Calculated properties

RPBE on rescaled rev-vdW-DF2 geometries run on Cl in place of one Mo atom 4.4 Å below the Mo(110) surface (remark: the same calculation in rev-vdW-DF2 missed its lab check on pure metals) finished: E_f(Cl_Mo) vs. HCl(g) − 0.5 H2(g) and solid Mo = 4.24 eV
RPBE on rescaled rev-vdW-DF2 geometries run on substitutional germanium impurity on a host site 4.5 Å below the stepped (211) face of rhodium (remark: the same calculation in rev-vdW-DF2 missed its lab check on pure metals) finished: formation energy of substitutional Ge on the Rh site (referenced to the elemental solids) = -0.55 eV
r2SCAN+rVV10 on rescaled rev-vdW-DF2 geometries run on substitutional tin impurity on a host site 0.8 Å below the stepped (10-15) face of ruthenium (remark: the same calculation in rev-vdW-DF2 missed its lab check on pure metals) finished: Sn-for-Ru substitution energy vs. α-Sn(s) and Ru(s) = -1.59 eV, segregation energy relative to the equivalent site 3.9 Å below the surface (negative if this site is favored) = -2.15 eV
BEEF-vdW on rescaled rev-vdW-DF2 geometries run on Pd in place of one Ti atom 4.7 Å below the Si-terminated C54-TiSi2(111) surface, axes a < b < c (remark: the same calculation in rev-vdW-DF2 missed its lab check on pure metals; the clean surface is partly reconstructed) finished: formation energy of substitutional Pd on the Ti site (referenced to the elemental solids) = 1.70 eV
BEEF-vdW on rescaled rev-vdW-DF2 geometries run on Ru/Si-terminated RuSi(110) (CsCl structure) with one Si atom at a depth of 2.1 Å replaced by C, C does not stay on-site when relaxed (remark: the same calculation in rev-vdW-DF2 missed its lab check on pure metals) finished: E_sub (C from CH4(g) − 2 H2(g), Si to Si(s)) = 4.25 eV, segregation energy relative to the equivalent site 4.2 Å below the surface (negative if this site is favored) = 0.10 eV
r2SCAN+rVV10 on rescaled rev-vdW-DF2 geometries run on NiSi(111) slab with one Nb atom substituted at the Ni site 0.3 Å below its Ni/Si-terminated surface, Nb relaxes to an off-site position, axes chosen so that b < a < c (remark: the same calculation in rev-vdW-DF2 missed its lab check on pure metals) finished: E_sub (Nb from Nb(s), Ni to FM Ni(s)) = 0.81 eV, segregation energy relative to the equivalent site 4.0 Å below the surface (negative if this site is favored) = -0.98 eV
rev-vdW-DF2 run on one Sb atom filling a single Ir vacancy 4.4 Å beneath the Al/Ir-terminated (110) facet of IrAl (remark: this method missed its lab check on pure metals) finished: E_subst for Sb replacing Ir, with μ(Sb) = E(SbH3, gas) − (3/2)E(H2, gas) and μ(Ir) = E(solid Ir) per atom = 3.23 eV
RPBE on rescaled rev-vdW-DF2 geometries run on O in place of one Si atom 4.5 Å below the Si-terminated IrSi(011) surface, axes b < a < c (remark: the same calculation in rev-vdW-DF2 missed its lab check on pure metals) finished: energy to replace one silicon atom with oxygen, using gaseous H2O minus H2 as the source and solid silicon as the sink = 5.15 eV
rev-vdW-DF2 run on single hafnium atom substituted into the copper lattice 4.1 Å beneath the (111) face (remark: this method missed its lab check on pure metals) finished: formation energy of substitutional Hf on the Cu site (referenced to the elemental solids) = 0.28 eV
BEEF-vdW on rescaled rev-vdW-DF2 geometries run on W_Al in CuAl2(001) (θ phase, Al termination, depth 4.7 Å) (remark: the same calculation in rev-vdW-DF2 missed its lab check on pure metals) finished: formation energy of substitutional W on the Al site (referenced to the elemental solids) = 1.19 eV
BEEF-vdW on rescaled rev-vdW-DF2 geometries run on B in place of one Nb atom 0.7 Å below the Si-terminated NbSi2(10-12) surface, B relaxes off the site (remark: the same calculation in rev-vdW-DF2 missed its lab check on pure metals; metastable, as the impurity lies over 1 eV lower away from the site) finished: E_subst for B replacing Nb, with μ(B) = E(BH3, gas) − (3/2)E(H2, gas) and μ(Nb) = E(solid Nb) per atom = 2.32 eV
r2SCAN+rVV10 on rescaled rev-vdW-DF2 geometries run on CoSi(100) slab with one Ge atom substituted at the Co site 3.0 Å below its Co/Si-terminated surface (remark: the same calculation in rev-vdW-DF2 missed its lab check on pure metals; the slab may have a lower magnetic state; the clean slab may be magnetic; metastable, as a structure with a displaced host atom lies over 1 eV lower) finished: E_sub (Ge from Ge(s), Co to FM Co(s)) = 2.95 eV
r2SCAN+rVV10 on rescaled rev-vdW-DF2 geometries run on Ga in place of one Si atom 2.7 Å below the Si-terminated hexagonal MoSi2(10-11) surface (remark: the same calculation in rev-vdW-DF2 missed its lab check on pure metals) finished: E_subst for Ga replacing Si, with μ(Ga) = E(GaH3, gas) − (3/2)E(H2, gas) and μ(Si) = E(solid Si) per atom = -1.08 eV, segregation energy relative to the equivalent site 4.5 Å below the surface (negative if this site is favored) = 0.00 eV
rev-vdW-DF2 run on one Hf atom filling a single Ti vacancy 4.0 Å beneath the Al-terminated (110) facet of Al3Ti (remark: this method missed its lab check on pure metals; run without spin, though it may be magnetic) finished: formation energy of substitutional Hf on the Ti site (referenced to the elemental solids) = 0.12 eV
r2SCAN+rVV10 on rescaled rev-vdW-DF2 geometries run on one I atom filling a single Si vacancy 0.4 Å beneath the Sc-terminated (010) facet of ScSi, axes c < a < b, I relaxes off the site (remark: the same calculation in rev-vdW-DF2 missed its lab check on pure metals; run without spin, though it may be magnetic) finished: E_f(I_Si) vs. HI(g) − 0.5 H2(g) and solid Si = -1.66 eV, segregation energy relative to the equivalent site 5.4 Å below the surface (negative if this site is favored) = -3.87 eV
r2SCAN+rVV10 on rescaled rev-vdW-DF2 geometries run on Si_Ta in TaSi2(10-12) (Si termination, depth 1.2 Å), Si does not stay on-site when relaxed (remark: the same calculation in rev-vdW-DF2 missed its lab check on pure metals) finished: formation energy of substitutional Si on the Ta site (referenced to the elemental solids) = 2.58 eV, segregation energy relative to the equivalent site 4.2 Å below the surface (negative if this site is favored) = -1.80 eV